Computed values

amorphous InGaZnO4 with 6.9 OH per nm², surface Zn atom (bonded to 4 O; 2.6 Å below the adsorbate-free surface's top heavy atom) beside the adsorbed product of the step O-H* + O-ZrCl3* → (O)2ZrCl2* + HCl (earlier: ZrCl4 binds at O-H and loses Cl as HCl), coverage 0.86 per nm²
functional: HSE06 ΔSCF on r2SCAN+rVV10 geometries
remark: its lab check passed, but had no case like this; one small patch, and a learned potential made the glass; the surface is metastable, as it has a lower form; its calibration, in a metal, may not carry over; the product may have lower forms
Zn 2p3/2 core-level binding energy (CLBE, from the surface's pre-adsorption vacuum level, aligned to one measured peak): 1026.16 eV

W(110) (clean surface), Zn atom (bonded to 2 C, and to 4 W of the surface) of intact adsorbed ZnEt2, surface concentration Γ = 0.88 nm⁻²
functional: RPBE ΔSCF on r2SCAN+rVV10 geometries
remark: its lab check passed, but had no case like this; its calibration, in a metal, may not carry over; at best metastable, as a reacted form is lower
Zn 2p3/2 core-level binding energy relative to EF (calibrated against one experimental peak): 1021.17 eV

hydroxylated wurtzite ZnO(0001) (5.6 bridging OH/nm²), surface Zn atom (bonded to 4 O; 1.2 Å below the adsorbate-free surface's top heavy atom) beside intact adsorbed iPrOH, surface concentration Γ = 0.92 nm⁻²
functional: PBEsol ΔSCF on r2SCAN+rVV10 geometries
remark: the slab has an unscreened polarization field; the slab's own field lowers the top's lines by roughly 0.2 eV against the substrate's; its calibration, in a metal, may not carry over; at best metastable, as a reacted form is lower; a bond of the surface opens
Zn 2p3/2 core-level binding energy (CLBE, from the surface's pre-adsorption vacuum level, aligned to one measured peak): 1024.19 eV

β-Si3N4 (10-10) facet functionalized with NH2 at 4.5/nm² and NH at 4.5/nm², Zn atom (bonded to 2 C, and to N of the surface) of intact adsorbed ZnEt2, surface concentration Γ = 0.76 nm⁻²
functional: r2SCAN ΔSCF on r2SCAN+rVV10 geometries
remark: its lab check passed, but had no case like this; its calibration, in a metal, may not carry over
Zn 2p3/2 core-level binding energy (CLBE, from the surface's pre-adsorption vacuum level, aligned to one measured peak): 1025.66 eV

clean 4H-SiC(11-20) surface, Zn atom (in C2H5Zn; bonded to C, and to 2 C and 2 Si of the surface) of reacted ZnEt2 (split into C2H5Zn (on C and Si) and C2H5 (on Si)), surface concentration Γ = 0.93 nm⁻²
functional: r2SCAN ΔSCF on r2SCAN+rVV10 geometries
remark: its lab check passed, but had no case like this; its calibration, in a metal, may not carry over; other products may be lower
Zn 2p3/2 core-level binding energy (CLBE, from the surface's pre-adsorption vacuum level, aligned to one measured peak): 1027.68 eV

Ag(111) (clean surface), Zn atom (in C2H5Zn; bonded to C, and to 3 Ag of the surface) of the adsorbed product of the step ZnEt2 → ZnEt* + Et*, surface concentration Γ = 0.87 nm⁻²
functional: r2SCAN ΔSCF on r2SCAN+rVV10 geometries
remark: its lab check passed, but had no case like this; its calibration, in a metal, may not carry over; the product may have lower forms
Zn 2p3/2 core-level binding energy relative to EF (calibrated against one experimental peak): 1021.47 eV